Simulation summary

We ran DFT (PBEsol) on Sr2RuFeS6 (strontium ruthenium iron sulfide) (C2/m) and found that its net magnetization is 0.4 Bohr magnetons per atom. We ran hybrid DFT (HSE06) on tetragonal scheelite BiVO4 (+1.6% biaxial strain in the (001) plane) and found that its theoretical direct gap Eg,dir is 3.519 eV, its harmonic average of the effective mass of holes over crystal directions is 1.061 m_0, its strain energy is 4.514 meV per atom and its average in-plane stress (σxx + σyy)/2 (tensile > 0) is 3.479 GPa. When intermetallic Ta3Co5 (Cmmm) is calculated with EAM (force field) (remark: doubtful: it relaxed to a cell whose proportions differ from the given one's by over 8%), the cell volume per atom is 13 Å3/atom. We ran hybrid DFT (HSE06) on AgCuAl2S4 (silver copper aluminum sulfide) (I-42m) (at 15 GPa) and found that its a-axis length is 5.064 Å, its unit cell dimension c is 10.78 Å, its density is 4.250 g cm⁻³, its mean nearest-neighbor separation is 2.217 Å, its shortest Cu nearest-neighbour distance is 2.207 Å and its maximum distance from Cu to its first-shell neighbors is 2.207 Å. When intermetallic CoNi2 (P-3m1) is calculated with DFT (PBEsol), the heat of formation is 0.0 eV atom⁻¹. We ran DFT (PBEsol) on intermetallic Fe4Pt (I4/m) and found that its electronic density of states near the Fermi level (within about 0.2 eV) is 0.752 states/eV per atom, its spin polarization near the Fermi level is -31.87 %, its maximum spin magnetic moment on a single atom is 2.604 μB, its magnetocrystalline anisotropy K per atom (K > 0 for an easy axis) is -0.320 meV per atom, its MAE density (easy axis if positive) is -4.229 MJ/m³ and its orbital magnetic moment μL of the most magnetic species is 0.053 μB. We ran WC on TlScO2 (thallium scandium oxide) (Ima2) and found that its theoretical energy gap is 2.7 eV. When HfZrO4 (hafnium zirconium oxide) (P21/c) is calculated with revTPSS (remark: doubtful: it includes the strain energy of another functional's geometry), the energy difference ΔE with respect to the I41/amd phase is 10.90 meV per atom. When intermetallic Fe4CoPd2Ni (P4/mmm) is calculated with MACE-MPA-0 (machine-learned potential), the heat of formation is 0.0 eV atom⁻¹. We ran PET-MAD-S 1.6 (machine-learned potential) on CdSb2 (cadmium antimonide) (Pa-3) and found that its lowest Γ-point phonon frequency excluding acoustic modes (imaginary reported as negative) is 21.64 cm-1. When intermetallic Cu7Tl (Fm-3m) is calculated with GFN1-xTB (tight binding), the bulk modulus B0 is 60 GPa. Experiment gives CdTe (phase not stated) a bulk modulus of 42.4 GPa (298 K, adiabatic, from measured elastic constants). When CdTe (cadmium telluride) (P6422) is calculated with vdW-DF2, the bulk modulus B0 is 32 GPa. When SiC2N4 (Pn-3m) (+3.6% biaxial strain in the (111) plane) is calculated with r²SCAN+rVV10, the theoretical direct gap Eg,dir is 4.616 eV. When Pb4BiSbBr2 (Imma) is calculated with SevenNet-l3i5 (machine-learned potential), the cell volume per atom is 35 Å3/atom. When SiP (Cmc21) is measured, the density is 2.4 g/cm³ (powder). When SiP (R3m) is calculated with r²SCAN+D3(BJ), the a-axis length is 3.507 Å, the unit cell dimension c is 22.89 Å, the density is 2.413 g cm⁻³ and the mean nearest-neighbor separation is 2.257 Å. We ran hybrid DFT (HSE06) on rhombohedral LaAlO3 (R-3c) (+2% biaxial strain in the (10-10) plane, other dimensions held) and found that its mean nearest-neighbor separation is 2.039 Å, its shortest O nearest-neighbour distance is 1.919 Å and its maximum distance from O to its first-shell neighbors is 1.936 Å.